[RPBE ΔSCF on r2SCAN+rVV10 geometries] adsorbate-free Mo (110) facet, C atom (in C8H10O2Ru; bonded to 3 H and C; one of 2 alike) of the adsorbed product of the step Ru(dmbd)(CO)3 → Ru(dmbd)(CO)2* + CO* (dmbd = 2,3-dimethylbutadiene), coverage 0.89 per nm² (remark: its lab check passed, but had no case like this; the product may have lower forms; a charge-transfer final state, so the main line may lie higher): C 1s BE (vs. EF, one-point calibration to experiment) = 284.89 eV
[r2SCAN ΔSCF on r2SCAN+rVV10 geometries] monoclinic HfO2(-111) fluorinated to 18.3 F atoms/nm², C atom (bonded to O and Mo; one of 6 alike) of intact adsorbed Mo(CO)6, coverage 0.76 per nm² (remark: its lab check passed, but had no case like this; the surface is metastable, as it has a lower form; a bond of the surface opens): C 1s core-electron binding energy (CEBE) from the adsorbate-free substrate's vacuum level on a scale anchored to one measured line = 293.28 eV
[PBEsol ΔSCF on r2SCAN+rVV10 geometries] bare α-Al2O3(0001), C atom (in CH3Cl2Si; bonded to 3 H and Si) of reacted SiMeCl3 (split into CH3Cl2Si (on Al and O) and Cl (on Al)), coverage 0.73 per nm² (remark: its lab check passed, but had no case like this; other products may be lower): C 1s core-electron binding energy (CEBE) from the adsorbate-free substrate's vacuum level on a scale anchored to one measured line = 289.08 eV
[PBEsol ΔSCF on r2SCAN+rVV10 geometries] uncovered (111) face of CoSi2 with a terminal silicon–cobalt–silicon trilayer, C atom (bonded to 3 F and C) of intact adsorbed CF3COOH, coverage 0.91 per nm² (remark: its lab check passed, but had no case like this; at best metastable, as a reacted form is lower): C 1s BE (vs. EF, one-point calibration to experiment) = 291.72 eV
[RPBE ΔSCF on r2SCAN+rVV10 geometries] gaseous bis(cyclopentadienyl)iron (FeCp2), C atom (bonded to H, 2 C and Fe; one of 10 alike), isolated molecule: EB(C 1s) (E_vac = 0, calibrated to one experimental line) = 289.99 eV, C 1s XPS peak shift in binding energy, referenced to C with 4 bonded H neighbours in CH4 vapour = -0.85 eV
[PBEsol ΔSCF on r2SCAN+rVV10 geometries] adsorbate-free W (110) facet, C atom (in C6H6N; bonded to H and 2 C, and to W of the surface; C-C 1.46 to 1.47 Å, C-surface W 2.18 Å; one of 3 alike) of the adsorbed product of the step aniline → NHPh* + H* (aniline dissociates at a bond to H), coverage 0.88 per nm² (remark: its lab check passed, but had no case like this; the product may have lower forms): C 1s BE (vs. EF, one-point calibration to experiment) = 284.07 eV
[HSE06 ΔSCF on r2SCAN+rVV10 geometries] hydroxyl-covered β-Ga2O3(010) slab with 5.8 terminal and 5.8 bridging OH per nm² of surface, C atom (in C2H5S; bonded to 3 H and C) of the adsorbed product of the step OH* + EtSH → SEt* + H2O, coverage 0.73 per nm² (remark: its lab check passed, but had no case like this; the product may have lower forms): C 1s core-electron binding energy (CEBE) from the adsorbate-free substrate's vacuum level on a scale anchored to one measured line = 289.87 eV
[r2SCAN ΔSCF on r2SCAN+rVV10 geometries] bare Ir(111), C atom (bonded to H, 2 C and Ru; one of 7 alike) of intact adsorbed Ru(EtCp)2, coverage 0.98 per nm² (remark: its lab check passed, but had no case like this; partly dissociated, with a bond stretched by over 18%; at best metastable, as a reacted form is lower): C 1s BE (vs. EF, one-point calibration to experiment) = 284.65 eV
[PBEsol ΔSCF on r2SCAN+rVV10 geometries] CH3-terminated Si(111) (one CH3 per surface Si atom), surface C atom (bonded to 3 H, and to B of the adsorbate; 2.7 Å above the adsorbate-free surface's top heavy atom) beside reacted BF3 (split into CH3BF2 (with CH3 from the slab, with no bond to the surface) and F (on Si)), coverage 0.87 per nm² (remark: its lab check passed, but had no case like this; other products may be lower): C 1s core-electron binding energy (CEBE) from the adsorbate-free substrate's vacuum level on a scale anchored to one measured line = 289.31 eV
[PBEsol ΔSCF on r2SCAN+rVV10 geometries] gaseous pentaethoxoniobium (Nb(OEt)5), C atom (bonded to 3 H and C; one of 5 alike), isolated molecule (remark: its lab check passed, but lacked some of these elements): EB(C 1s) (E_vac = 0, calibrated to one experimental line) = 290.32 eV, C 1s XPS peak shift in binding energy, referenced to C with 4 bonded H neighbours in CH4 vapour = -0.52 eV
[RPBE ΔSCF on r2SCAN+rVV10 geometries] adsorbate-free Cu (111) facet, C atom (bonded to 3 H and Si; one of 3 alike) of intact adsorbed SiHMe3, coverage 1.14 per nm² (remark: its lab check passed, but had no case like this; the hole is probably overscreened in this small cell): C 1s BE (vs. EF, one-point calibration to experiment) = 284.70 eV
[PBEsol ΔSCF on r2SCAN+rVV10 geometries] adsorbate-free Rh (111) facet, C atom (in CO; bonded to O, and to 3 Rh of the surface) of the adsorbed product of the step Ru(dmbd)(CO)3 → Ru(dmbd)(CO)2* + CO* (dmbd = 2,3-dimethylbutadiene), coverage 1.01 per nm² (remark: its lab check passed, but had no case like this; the product may have lower forms): C 1s BE (vs. EF, one-point calibration to experiment) = 285.41 eV
[HSE06 ΔSCF on r2SCAN+rVV10 geometries] (101)-oriented α-cristobalite SiO2 with a single-silanol surface concentration of 4.9 × 10¹⁴ cm⁻², C atom (in C8H21HfO4; bonded to 3 H and C; C-C 1.52 Å; one of 2 alike) of reacted Hf(OEt)4 (turned into C8H21HfO4 (with H from the slab, on O)), coverage 0.61 per nm² (remark: its lab check passed, but had no case like this; other products may be lower): C 1s core-electron binding energy (CEBE) from the adsorbate-free substrate's vacuum level on a scale anchored to one measured line = 289.77 eV
[r2SCAN ΔSCF on r2SCAN+rVV10 geometries] adsorbate-free Ru (0001) facet, C atom (in C8H24N4Ta; bonded to 3 H and N; one of 8 alike) of reacted Ta(NMe2)5 (split into C8H24N4Ta (on Ru) and C2H6N (on Ru)), coverage 0.99 per nm² (remark: its lab check passed, but had no case like this; other products may be lower): C 1s BE (vs. EF, one-point calibration to experiment) = 285.68 eV
[HSE06 ΔSCF on r2SCAN+rVV10 geometries] NH2/NH-terminated β-Si3N4(0001) with 6.0 NH2 nm⁻² and 6.0 NH nm⁻², C atom (bonded to H, O and 2 C; one of 4 alike) of intact adsorbed Hf(OiPr)4, coverage 0.67 per nm² (remark: its lab check passed, but had no case like this): C 1s core-electron binding energy (CEBE) from the adsorbate-free substrate's vacuum level on a scale anchored to one measured line = 290.51 eV
[RPBE ΔSCF on r2SCAN+rVV10 geometries] structurally distorted (100)-oriented cubic TaN with a bare surface, C atom (bonded to 3 H and C) of intact adsorbed EtOH, coverage 0.65 per nm² (remark: its lab check passed, but had no case like this; the thin slab distorts; the surface is metastable, as it has a lower form; the slab is probably too thin, so it may be 0.4 eV off; the hole is probably overscreened in this small cell): C 1s BE (vs. EF, one-point calibration to experiment) = 286.35 eV